*RhH(PF₃)₄ → *Rh(PF₃)₄ + *H on Rh(111) predosed with oxygen to 7.6 atoms nm⁻², 1.57 nm² cell / rev-vdW-DF2 (remark: the layer has a lower arrangement that the search missed; the search may have missed a lower arrangement of the layer) / dTS(Rh-H), breaking bond: 2.63 angstrom / abs(ν_imag) at the TS, rigid slab: 122 cm⁻¹ / net adsorbate charge at the transition state from Bader analysis: 0.11 e / E_ZPE(TS) − E_ZPE(IS): -0.09 eV